{"compound": "Ag6LaBa2", "system": "(10-10) surface slab, ~7 Å thick ({11-20} of the parent hexagonal lattice)", "method": "HISS", "remark": "doubtful", "density of states within about 0.2 eV of the Fermi level [states/eV per atom]": 0.597}